Bi8Ca4Ni3 in P-4m2, neutral calcium vacancy (11-fold site), supercell of 30 atoms by GGA-PBEsol → average DOS within approximately ±0.4 eV of the Fermi level 0.647 states/eV per atom
CoPd5 in R32, copper on the cobalt site, 1 of 4 replaced by r²SCAN → average DOS within approximately ±0.4 eV of the Fermi level 1.188 states/eV per atom, DOS spin polarization near EF -44.92 %, net spin magnetization integrated over the cell 12.86 μB, largest local magnetic moment (spin contribution) 2.326 μB
PtS2 in Pbca, sheet, 4 layers by SCAN+rVV10 → CBM depth below vacuum 3.86 eV
Nb3Ti3Zr (010) in P2_1/m, slab thickness = 11.8 Å by r²SCAN → electron work function 4.37 eV
Pb7S6Te in R-3m, As substituting for Te, 1 in 4 by HSE (remark: doubtful: it includes the strain energy of another functional's geometry) → substitutional energy 1.54 eV
FeLiO6Ti2 in R3, cadmium on the lithium site, 1 of 4 replaced by PBEsol+DMFT (remark: not the ground state) → long-time d-shell moment in the paramagnet (maximum over sites) 4.703 μB, maximum equal-time d-shell moment 4.734 μB
Cl2HfS2 in C2/m, two-dimensional crystal, 2L by HSE06+D3 → theoretical bandgap energy 2.74 eV
Mg2Pd9Au in P4/mmm by r²SCAN → average DOS within approximately ±0.4 eV of the Fermi level 0.805 states/eV per atom
Br6Pb6S2Se in C2/m by rev-vdW-DF2 (remark: doubtful: it relaxed to a cell whose proportions differ from the given one's by over 8%) → V/N 32.0 A^3/atom
Co3Hf2Si4 in P2_1/c by GGA-PBEsol → average DOS within approximately ±0.4 eV of the Fermi level 0.483 states/eV per atom, shear modulus (VRH average) 114.5 GPa, Hill-averaged Young's modulus 289.9 GPa, ν_VRH 0.266, vL (polycrystal) 6.236 km/s, polycrystalline transverse sound velocity 3.522 km/s
Al5CuRh6 (010) in Cmmm, slab thickness = 6.3 Å by r2SCAN+D3(BJ)-ATM → average DOS within approximately ±0.2 eV of the Fermi level 0.543 states/eV per atom
CSb3Zr5 in P6_3/mcm, sodium on the zirconium site (17-fold site), 1 of 20 replaced by r2SCAN+SOC → substitutional energy 1.69 eV
Nb2IrRh in P4/mmm by HSE → formation energy from the elements -0.61 eV per atom
N2SeTh2 in P-3m1, tellurium on the selenium site, 1 of 6 replaced by r²SCAN → unit-cell parameter a 4.049 angstrom, cell length c 7.268 angstrom, average nearest-neighbor distance at the 12-coordinate dopant site 3.430 angstrom, atomic volume change ΔΩ/Ω0 1.454 %
TaMoNiAl in F-43m, (110) surface, 10.8 Å film by r²SCAN → average DOS within approximately ±0.2 eV of the Fermi level 0.721 states/eV per atom
L12 Rh3Ta, aluminum on the rhodium site, with 16.7% aluminum by HSEsol → average DOS within approximately ±0.4 eV of the Fermi level 0.327 states/eV per atom